Simulation summary

Crystal	System	Functional	Remark	Energy relative to 0.25 perovskite SrHfO3 + 0.75 perovskite CaHfO3 [meV per formula unit]
perovskite SrHfO3:Ca (6 Ca_Sr per 8 f.u.)	disorder modeled by one quasirandom supercell at zero stress	HSE06 on r2SCAN+rVV10 geometries	not checked against measurements	38.7